Si dangling bond (backed by two N and one O) with added F near the interface of Si4O5N2 on Si(001), 1.9 Å into the amorphous Si4O5N2 from interface 1 by DFT-HSE06 (remark: one site in one model; the site was built around H, so may be tight; a lower structure may be missing; not checked against measurements) → binding energy (positive if bound) relative to interstitial F 4.7 Å into the amorphous Si4O5N2 (Fermi level at the VBM of Si) 2.62 eV, binding energy (positive if bound) relative to interstitial F 4.7 Å into the amorphous Si4O5N2 (Fermi level at mid-gap of Si) 2.62 eV, binding energy (positive if bound) relative to interstitial F 4.7 Å into the amorphous Si4O5N2 (Fermi level at the CBM of Si) 2.62 eV